Computed values

r2SCAN+rVV10 predicts that cubic Ge3Se4 in Fd-3m has an enthalpy of formation of -0.13 eV atom⁻¹. r2SCAN meta-GGA gives U2Co2Al in Immm an enthalpy of formation of -0.15 eV atom⁻¹. r2SCAN meta-GGA predicts that Ta2NbCo9 in R-3m has an enthalpy of formation of -0.06 eV atom⁻¹. r2SCAN meta-GGA gives NbMn3Ni5 in R3 an enthalpy of formation of -0.09 eV atom⁻¹. r2SCAN meta-GGA gives ScCo2In in Fm-3m an enthalpy of formation of -0.22 eV atom⁻¹. r2SCAN meta-GGA gives MgReF6 in R-3 an enthalpy of formation of -2.91 eV atom⁻¹. r2SCAN+U predicts that monoclinic CoGaNbO6 in C2 has an enthalpy of formation of -1.89 eV atom⁻¹. r2SCAN meta-GGA gives triclinic Y5Si2 in P1 an enthalpy of formation of -0.54 eV atom⁻¹.